1. PtFeCr2Zr8 (space group C222): optPBE-vdW (remark: doubtful: it includes the strain energy of another functional's geometry) formation energy -0.14 eV per atom
2. CrNb5 (space group Cmmm): DFT (r2SCAN) formation energy 0.11 eV per atom
3. Sn6AsTe3S2 (space group C2/m): vdW-DF-cx (remark: doubtful: it includes the strain energy of another functional's geometry) formation energy -0.34 eV per atom
4. PtHfSe2Te2 (space group Cm), 2D sheet, 1 monolayer: BEEF-vdW formation energy -0.63 eV per atom
5. Hg2Cu4SiGeS4Se4 (space group P1): DFT (r2SCAN) formation energy -0.38 eV per atom
6. Fe2Ba3O8 (space group R-3m): MS-B86bl (remark: doubtful: it includes the strain energy of another functional's geometry) formation energy -1.89 eV per atom
7. Ru3Sr2O8 (space group C2/m): DFT (r2SCAN) formation energy -1.80 eV per atom
8. Sn2Na3F6Cl (space group R-3c): DFT (PBEsol) formation energy -2.37 eV per atom
9. NiCu3O4 (space group Fmmm): DFT-LDA (remark: doubtful: it includes the strain energy of another functional's geometry) formation energy -0.86 eV per atom
10. Ti4Ru5Ge (space group P4/mmm): DFT (PBEsol) formation energy -0.69 eV per atom
11. AgAu5O4 (space group C2/m): MACE-MPA-0 (machine-learned potential) formation energy -0.14 eV per atom
12. GaAgPtMg (space group F-43m): DFT (r2SCAN) formation energy -0.47 eV per atom